DFT results

Formula & Symmetry & Case & Functional & Remark & Result \\
\hline
alpha-cristobalite SiO2 (101) surface, single silanol coverage 4.9 /nm² & - & reaction O-H* + SiMe3Cl + H2O → O-SiMe3* + HCl + H2O (first ligand exchange), 1.63 nm² slab cell & r²SCAN+rVV10 & - & Si-O bond length of the newly formed bond in the product 1.67 Å \\
bare amorphous InGaZnO4 & - & O atom (bonded to C, and to Zn of the surface) of intact adsorbed CoCp(CO)2, coverage 0.86 per nm² & r²SCAN ΔSCF on r²SCAN+rVV10 geometries & its lab check passed, but had no case like this; one small patch, and a learned potential made the glass; a bond of the surface opens & O 1s core ionization energy (relative to the vacuum level of the surface with no adsorbate, calibrated using one experimental peak) 537.31 eV; O 1s binding energy shift relative to the substrate peak 1.27 eV; initial-state component of the O 1s binding energy shift with respect to the substrate line 0.69 eV; final-state contribution to the O 1s core-level shift relative to the substrate peak 0.58 eV \\
monoclinic (P21/c) Hf0.5Zr0.5O2 with Sc on 6.25% of the cation sites and compensating vacancies on 1.56% of the O sites & - & clamped to the polar phase's (001) plane at -1% biaxial strain, in its own lowest orientation, one quasi-random Hf15Zr15Sc2O63 cell & LDA & not checked against measurements & shortest edge length of the pseudo-cubic unit cell 4.946 Å; b_pc (a_pc ≤ b_pc ≤ c_pc) 5.135 Å; long-axis lattice parameter of the pseudocubic cell 5.268 Å \\
interstitial Zn in a-SiCN:H with 21 at.% H & - & cell average, taking the minimum-energy configuration from each cell & r²SCAN+rVV10 on r²SCAN geometries & not checked against measurements; the glass is a bond-switching model; the guest binds to a flaw of the glass in some cells & (2+/0) charge transition level above the VBM 0.55 eV \\
CH3C(N)NC* fragmentation step giving CH3CN* + CN* on an Ir(111) slab & - & - & rev-vdW-DF2 & not checked against measurements & reaction energy with each species adsorbed separately 0.51 eV \\
•C≡Si_3 centre near the polar-face 4H-SiC/SiO2 interface & - & 0.8 Å into the 4H-SiC from interface 2, the C face, (000-1), of 4H-SiC against SiO2, total charge 0, reaction: C-H + HF → C-F + H2 & RPBE & one path at one site in one model; not checked against measurements & barrier for the forward reaction 5.32 eV; reverse reaction barrier 3.10 eV; reaction energy ΔE_r (E_FS − E_IS) 2.22 eV \\
Sc2O3 bulk phase & Ia-3 & etch reaction 1/2 Sc2O3(s) + 3 HCOOH(g) → Sc(HCOO)3(g) + 1.5 H2O(g) & r²SCAN+rVV10 & - & ΔE_rxn per atom removed (overall reaction) 0.77 eV \\
amorphous In-Ga oxide (In:Ga = 1:2) & - & Ga atom (bonded to 5 O; to 6 O without the defect; 2.47 Å from the defect) at an O vacancy (charge 0; the missing O was bonded to 2 In and 2 Ga; nearest metals Ga at 1.5 Å, In at 1.9 Å, In at 2.3 Å, Ga at 2.5 Å and Ga at 3.4 Å) & r2SCAN & not checked against measurements; a learned potential made the glass; with the core hole its sign may differ & initial-state Ga 1s core-level shift (CLS) from the mean Ga binding energy in the defect-free film -0.24 eV; initial-state Ga 1s core-level shift (CLS) from the same atom's binding energy in the pristine structure 0.16 eV \\